DFT results

Formula; Case; Functional; Remark; W 4f7/2 XPS peak position on a Fermi-referenced binding-energy scale calibrated with one measured line [eV]; W 4f7/2 relative binding energy (substrate line set to zero) [eV]; Initial-state contribution to the W 4f7/2 core-level shift relative to the substrate peak [eV]; ΔBE_final(W 4f7/2) vs. substrate peak [eV]
clean W(110) surface; "surface W atom (bonded to 10 W, and to Cl of the adsorbate; level with the adsorbate-free surface's top heavy atom; one of 3 alike) beside the adsorbed product of the step SiH2Cl2 → SiH2Cl* + Cl*, at a coverage of 0.88/nm²"; r2SCAN ΔSCF on r2SCAN+rVV10 geometries; "its lab check passed, but had no case like this; the product may have lower forms"; 31.26; -0.13; 0.06; -0.19